DFT results

Task: estimate the HSE06-D3(BJ)//r2SCAN+rVV10 result for the reaction O-H* + V(NEtMe)4 → O-V(NEtMe)3* + HNEtMe (first ligand exchange) on hydroxylated α-cristobalite SiO2(101) with 4.9 single silanols per nm² (1.63 nm² slab cell) (remark: r2SCAN+rVV10 missed its lab check on barriers; a barrierless path may exist; a higher saddle may lie on the way; other bonds change too; the saddle covers only a later part of the step; the saddle covers only part of the step).
Answer: activation energy of the reverse reaction starting from the adsorbed products 0.71 eV

Q: What does rev-vdW-DF2 give for an ordered monolayer of the carboxylic acid C5H10O2 (R-COOH → RCOO* + ½ H2, R = butyl) on bare Ni(111) surface (areal density 3.85 nm⁻², 1-molecule supercell) (remark: not checked against measurements)?
A: The monolayer formation energy per molecule from the uncoated substrate and the vapor (negative values favorable) is -1.14 eV, the area-normalised energy of reaction between the uncoated substrate and the vapour (negative when exothermic) is -4.4 eV/nm² and the work function of the bare surface is 5.37 eV.

Task: estimate the r2SCAN+rVV10 result for the band of the scissor of NH2 bonded to Si (3 modes per cell) at the reacting site before the step N-H* + Ru(EtCp)(dmpd) → N-Ru(EtCp)* + Hdmpd (dmpd = 2,4-dimethylpentadienyl) on β-Si3N4(0001) with 6.0 NH2/nm² and 6.0 NH/nm² (lateral cell size 1.5 nm²) (remark: such values missed their lab check in r2SCAN+rVV10).
Answer: intensity-weighted band center in the harmonic approximation 1531 cm⁻¹ and harmonic vibrational frequency upon H-to-D isotopic substitution 1148 cm⁻¹

Q: What does r2SCAN+rVV10 with PBEsol's Born charges and ε∞ give for perovskite BaTiO3 with 1 Al for Ti and 1 Nb for Ti in 8 formula units (lowest arrangement found, stress-free, space group Cm, pseudocubic axes a ≤ b ≤ c, single domain at 0 K and fixed strain) (remark: this method missed its lab check; the cell is polar, so this may be a frozen ferroelectric's response)?
A: The lowest principal static dielectric constant is 39.9, the principal static dielectric constant ε_2 (ε_1 ≤ ε_2 ≤ ε_3) is 76.5 and the largest principal zero-frequency dielectric constant is 86.2.

Task: estimate the HSE06 result for V_Si near the Si4O5N2/Si(001) interface (5.1 Å into Si from interface 1, 4-fold Si-coordinated site) (remark: one site in one model; one charge is only metastable; this method missed its lab check; includes rebonding).
Answer: vertical charge transition level above the Si VBM (charge -1 → -2) 1.65 eV, Franck-Condon relaxation energy in charge state -2 after the vertical transition from -1 0.40 eV, vertical charge transition level above the Si VBM (charge -2 → -1) 0.91 eV, Franck-Condon relaxation energy in charge state -1 after the vertical transition from -2 0.34 eV and 1D configuration coordinate offset ΔQ, charge states -1/-2 4.6 amu^½ Å

Task: estimate the r2SCAN with half a core hole result for the O atom (of those within 4 Å) whose 1s level changes most at an O vacancy (charge +2) in amorphous InGaZnO_x (In/Ga/Zn molar ratio 3/2/1) (remark: such values missed their lab check; a learned potential made the glass; some sites aren't minima in HSE06; some sites include a lasting rearrangement of the glass).
Answer: average defect-induced shift in the absorption onset of the O K edge, same atom with and without the defect, for the 3 absorbing sites bonded to 3 In -0.74 eV, chemical shift of the O K-edge NEXAFS onset from the same atom's defect-free value, mean across the 4 sites with 3 In and 1 Ga in the first coordination shell 0.00 eV, average defect-induced shift in the absorption onset of the O K edge, same atom with and without the defect, for the 3 absorbing sites bonded to 4 In -0.44 eV, chemical shift of the O K-edge NEXAFS onset from the same atom's defect-free value, mean across the 3 sites with 1 In and 2 Ga in the first coordination shell -0.15 eV, average defect-induced shift in the absorption onset of the O K edge, same atom with and without the defect, for the 5 absorbing sites bonded to 1 In, 1 Ga and 1 Zn -0.01 eV and average defect-induced shift in the absorption onset of the O K edge, same atom with and without the defect, for the 3 absorbing sites bonded to 1 In, 1 Ga and 2 Zn -0.61 eV

Q: What does ωB97X-D3(BJ) give for the TS of the silylation BBr3(g) + SiHCl3(g) → BBr2SiCl3(g) + HBr(g) (S = 0 pathway)?
A: The interatomic distance R(B-Br) of the cleaving bond is 2.29 angstrom, the Mayer bond order (MBO) of the B–Br bond being broken is 0.67, the interatomic distance R(H-Si) of the cleaving bond is 1.94 angstrom, the Mayer bond order (MBO) of the H–Si bond being broken is 0.20, the length of the developing boron–silicon bond is 2.10 angstrom and the Mayer bond index for the forming B-Si bond is 0.69.

Task: estimate the ωB97M-V/SMD//B3LYP-D4 result for the aqueous oxidation of the Si-Si bond of Si(SiH3)2F-SiH3 (a cluster model of silicon) by H2SO5 (3 further explicit waters, etchant at 1 mol/L, its parts already together, multistep oxidation) (remark: this method missed its lab check; the vibrations don't confirm a saddle).
Answer: free energy of TS1 (Si–O formation with H transfer) relative to the isolated reactants at 25 °C 84.6 kJ mol⁻¹